Computed values

| Formula | Case | Theory | Remark | Result |
|---|---|---|---|---|
| Sc(acac)3 adsorbed on Al/Sc-terminated Al3Sc(111) | acac: acetylacetonate | rev-vdW-DF2 | - | d_max(Sc-O) within the adsorbate 2.26 angstrom; d_max(C-O) within the adsorbate 1.48 angstrom |
| a parallel bilayer of BN in Ab Bc stacking | under a vertical pressure of 8 GPa, sites lettered from the bottom, anions in capitals | optB86b-vdW | not checked against measurements | Ev vs. top-surface vacuum level -5.755 eV; CBM energy referenced to the top-surface vacuum level -1.449 eV |
| Σ67 (776)[1-10] symmetric tilt grain boundary in bcc Mo | - | DFT-PBEsol | not checked against measurements | interfacial work of separation 4.68 J/m2 |
| O in place of one Si atom 4.4 Å below the Si-terminated tetragonal MoSi2(112) surface | O relaxes off the site | r2SCAN+rVV10 on rescaled rev-vdW-DF2 geometries | the same calculation in rev-vdW-DF2 missed its lab check on pure metals | ΔE for host + H2O(g) → host with O replacing one Si + H2(g) + Si(s) 3.61 eV |